tetragonal dicobalt boride (Co2B) (space group I4/mcm), (112)-oriented surface by r2SCAN meta-GGA => surface energy 2.77 J/m²
tetragonal In2NbZr2Ca (space group P4/mmm) by DFT (PBEsol) => mean atomic volume 22.6 A^3/atom
tetragonal Cu3Mn (space group I4/mmm), (116)-oriented surface by r2SCAN meta-GGA => surface energy 1.68 J/m²
KHf2Ni2BiSb2 (space group P3m1) by r2SCAN meta-GGA => density ρ 8.23 g cm⁻³, energy relative to competing phases 24 meV/atom, atomization energy per atom 4.37 eV per atom
monoclinic HfSeS (space group P21/m), carriers: electrons by HSE06 with spin-orbit coupling where it matters, over all directions => electron effective mass m* 0.68 m₀
rhombohedral Al2LiNa5F12 (space group R3) by r²SCAN, of the electrons alone, at long wavelengths => birefringence δ 0.000, n 1.361
orthorhombic Ga2NiNa (space group Cmcm) by r²SCAN+rVV10 => density ρ 5.17 g cm⁻³, energy relative to competing phases 127 meV/atom, atomization energy per atom 3.22 eV per atom, DOS(EF) 0.29 per eV per atom
triclinic Ta4PdCs6Cl4F24 (space group P-1) by r²SCAN+rVV10 => shear modulus of elasticity 7 GPa, Young's modulus (Y) 19 GPa
Cu(BF4)F (space group C2/m) by HSE06, on the structure from r²SCAN+U+rVV10, of the electrons alone, at long wavelengths => birefringence δ 0.067, n 1.390
orthorhombic Al2TeSe2 (space group Cmc21) by optB88-vdW => net magnetization 0.00 μB per atom
tetragonal chromium orthoniobate (CrNbO4) (space group I41md), gap: HSE06, wavelength: 193, thickness: 500 by r²SCAN+U with independent particles and HSE06's gap, at long wavelengths => static refractive index in the independent-particle approximation 2.31, Δn(ω→0) in the IPA 0.104
NiTeO3 (space group Pnma), temperature: 300 by Boltzmann equation in the hybrid HSE06 (remark: without scattering by spins) => mean phonon thermal conductivity at room temperature from Boltzmann transport with the HSE06 hybrid functional 4.03 W/mK, lattice thermal conductivity along the least conductive direction at room temperature (BTE, HSE06) 3.80 W/mK, max/min LTC anisotropy at room temperature (DFT-HSE06 + BTE) 1.14
orthorhombic ordered InAs0.25P0.75 (space group Amm2) by r²SCAN+rVV10 => ΔHf -0.35 eV per atom
Na6Cd9TiSn2O18 (space group C2) by HSE06 hybrid DFT => ΔHf -1.50 eV per atom
CaP3NOF18 (space group P1) by HSE06 hybrid DFT => calculated minimum direct band gap 4.72 eV
Sr3In4Ga2As6 (space group P2/m) by r2SCAN meta-GGA => net magnetization 0.00 μB per atom
cubic RuNbP (space group F-43m) by HSE06 hybrid DFT => calculated band-gap energy 0.92 eV
cubic Be3ZnSe4 (space group P-43m) by r²SCAN+rVV10 => mean atomic volume 18.4 A^3/atom
cubic In3Ag (space group Pm-3m), (211)-oriented surface by DFT (PBEsol) (remark: perhaps lowered by a distortion) => surface energy 0.44 J/m²
orthorhombic In3NaRb2Te6 (space group Fmmm) by Meep, on r²SCAN+rVV10 with the gap of HSE06 => wire-grid polarizer extinction ratio at 248 nm 55.1 dB, wire-grid transmission for the passed polarisation at 248 nm 40 %
CaY3Sc4Te8 (space group R-3m) by r2SCAN meta-GGA => net magnetization 0.00 μB per atom
hexagonal AgBaSb (space group P63/mmc), temperature: 900, bands: hse06, carriers: holes, doping: 19 by phonons at Γ and the response to a field (r²SCAN) => static dielectric constant used in AMSET 20.2, effective polar phonon energy 15 meV
Mn13Co10B6 (space group Fm-3m) by r2SCAN meta-GGA => shear modulus of elasticity 99 GPa, Young's modulus (Y) 242 GPa
tetragonal Nb4TiO5 (space group P4/mmm), spin-orbit: if heavy by linear response in r²SCAN => λep 0.51